Simulation summary

r2SCAN+U predicts that o-erbium manganite has a shear modulus G of 80 GPa and an elastic modulus (E) of 209 GPa.
r2SCAN gives TiVO3 (titanium vanadium oxide) (R-3) a shear modulus G of 90 GPa and an elastic modulus (E) of 236 GPa.
r2SCAN gives CoRh2O4 (Fd-3m) a shear modulus G of 63 GPa and an elastic modulus (E) of 170 GPa.
r2SCAN gives Fe2MoAl intermetallic (Fm-3m) a shear modulus G of 94 GPa and an elastic modulus (E) of 236 GPa.
LDA gives HfSBr (R3m) a shear modulus G of 26 GPa and an elastic modulus (E) of 65 GPa.
r2SCAN gives HfZr5Si4 (P4/m) a shear modulus G of 97 GPa and an elastic modulus (E) of 237 GPa.
r2SCAN gives MgTi4Co5 (R-3m) a shear modulus G of 91 GPa and an elastic modulus (E) of 227 GPa.
r2SCAN+rVV10 predicts that MgHgSeS (P3m1) has a shear modulus G of 15 GPa and an elastic modulus (E) of 42 GPa.
r2SCAN predicts that aluminium monoselenide (R3m) has a shear modulus G of 14 GPa and an elastic modulus (E) of 35 GPa.
r2SCAN predicts that Sc3SbSe2 (P-3m1) has a shear modulus G of 45 GPa and an elastic modulus (E) of 114 GPa.
r2SCAN predicts that Ca3Ga3Al intermetallic (C2/m) has a shear modulus G of 31 GPa and an elastic modulus (E) of 76 GPa.
r2SCAN predicts that B2 MnNi (Pm-3m) has a shear modulus G of 70 GPa and an elastic modulus (E) of 181 GPa.
r2SCAN gives Fe9ZnGe2 (iron zinc germanide) (P4/mmm) a shear modulus G of 68 GPa and an elastic modulus (E) of 177 GPa.
r2SCAN predicts that MgTaOs2 intermetallic (Fm-3m) has a shear modulus G of 109 GPa and an elastic modulus (E) of 284 GPa.
r2SCAN gives ErFe8Al4 intermetallic (I4/mmm) a shear modulus G of 64 GPa and an elastic modulus (E) of 164 GPa.
r2SCAN predicts that Pr2Co15Al2 intermetallic (R-3m) has a shear modulus G of 52 GPa and an elastic modulus (E) of 140 GPa.
PBEsol predicts that Zr3S (Cmcm) has a shear modulus G of 58 GPa and an elastic modulus (E) of 151 GPa.
r2SCAN predicts that TiSn9O20 (titanium tin oxide) (C2/m) has a shear modulus G of 100 GPa and an elastic modulus (E) of 259 GPa.
r2SCAN gives Sc4Bi3Se (Cmmm) a shear modulus G of 41 GPa and an elastic modulus (E) of 101 GPa.
r2SCAN+rVV10 gives Al2TeSe4 (I4/m) a shear modulus G of 25 GPa and an elastic modulus (E) of 56 GPa.
r2SCAN gives ScTiO (scandium titanium oxide) (P4/nmm) a shear modulus G of 76 GPa and an elastic modulus (E) of 194 GPa.
r2SCAN predicts that wurtzite-stannite copper cadmium germanium sulfide has a shear modulus G of 30 GPa and an elastic modulus (E) of 79 GPa.
r2SCAN+rVV10 gives Ti3PtN (titanium platinum nitride) (Cmcm) a shear modulus G of 99 GPa and an elastic modulus (E) of 257 GPa.
r2SCAN predicts that Y2Sc2Tl2O (yttrium scandium thallium oxide) (I4/mmm) has a shear modulus G of 56 GPa and an elastic modulus (E) of 137 GPa.